Simulation summary

wurtzite GaN, gallium monovacancy adjacent to phosphorus incorporated on the nitrogen sublattice, total magnetization (μB): 1 for q = -2, 0 for q = -3 / DFT-r2SCAN (remark: the same atoms are lower as another defect; one charge would lose its carrier to a band; such values missed their lab check) / relaxation energy (charge -2, from the geometry of charge -3): 0.41 eV / Huang Rhys factor (charge -2, from the geometry of charge -3): 10 / effective phonon energy (charge -2, along the -2/-3 configuration coordinate): 30 meV / relaxation energy (charge -3, from the geometry of charge -2): 0.42 eV / Huang Rhys factor (charge -3, from the geometry of charge -2): 11 / effective phonon energy (charge -3, along the -2/-3 configuration coordinate): 31 meV